r2SCAN predicts that Ge3Sc4 [I-43d, cubic] has an E_f of -0.95 eV atom⁻¹.